K2TaNbO6 in P4/mmm (+1.8% shear strain between [001] and [100]) was studied in PBEsol0, where its calculated lowest direct bandgap equals 3.997 eV.

Na3OCl in Pm-3m was studied in HSE06@PBE, where its calculated lowest direct bandgap equals 3.558 eV.

Mg2SnSiO6 in Cc (on the lattice of Mg2GeSiO6) was studied in HSE06@PBE, where its calculated lowest direct bandgap equals 4.259 eV.

Within HSE06@PBE, HfO$_{2}$PbS in P4/mmm, no. 123 (at 6 GPa) is found to have a calculated lowest direct bandgap of 2.019 eV.